[MACE-MPA-0 (machine-learned potential)] Hf4WIn3 [No. 123]: ΔH_f = -0.12 eV atom⁻¹
[DFT-r2SCAN] TaCo3 [No. 194]: ΔH_f = -0.07 eV atom⁻¹
[DFT-r2SCAN] Mg3Y3PtAuAl [No. 174]: ΔH_f = -0.72 eV atom⁻¹
[MACE-MPA-0 (machine-learned potential)] Ce2CuO4 [No. 139]: ΔH_f = -2.84 eV atom⁻¹
[DFT-r2SCAN] Ta2W3Sn [No. 65]: ΔH_f = 0.15 eV atom⁻¹
[rVV10] C6H4F4Br2Bi2 [P-1]: ΔH_f = -0.25 eV atom⁻¹
[MACE-MPA-0 (machine-learned potential)] Ru4CoAl3 [No. 123] (remark: not the ground state): ΔH_f = -0.43 eV atom⁻¹
[DFT-PBEsol] In4AlN3Sb2 [No. 44]: ΔH_f = -0.02 eV atom⁻¹
[DFT-r2SCAN] Ca8Cu [No. 225]: ΔH_f = 0.01 eV atom⁻¹
[SevenNet-l3i5 (machine-learned potential)] Fe4Ni2InGa [No. 115] (remark: doubtful: it relaxed to a cell whose proportions differ from the given one's by over 8%): ΔH_f = -0.06 eV atom⁻¹
[WC] TaNbCo4 [P63mc], spins ferromagnetic (remark: doubtful: it includes the strain energy of another functional's geometry): ΔH_f = -0.23 eV atom⁻¹
[DFT-HSE06] NaAlSe2 [No. 140] (remark: doubtful: it includes the strain energy of another functional's geometry): ΔH_f = -1.16 eV atom⁻¹